| Formula | Symmetry | System | Method | Remark | Result |
|---|---|---|---|---|---|
| VCo$_{2}$NiSi$_{2}$ | Pmn2$_{1}$ | - | MACE-MPA-0 (machine-learned potential) | - | lowest zone-center optical phonon frequency (negative if imaginary) 88.59 1/cm |
| diamond-cubic germanium | - | substitutional Ga dopant, on 1 of 32 sublattice sites | r²SCAN | doubtful: it includes the strain energy of another functional's geometry | ΔE$_{sub}$ -0.01 eV |
| GeSb2Te4 | - | sheet | LAK | doubtful | electron affinity (EA) 4.46 eV |
| (010)-oriented PtNiGe$_{2}$ surface | Pmc2$_{1}$ | film thickness 17.9 Å | GGA-PBEsol | - | mean nearest-neighbor separation 2.391 Å; extent of the slab's atomic coordinates along the surface normal 16.43 Å; smallest interatomic separation 2.356 Å |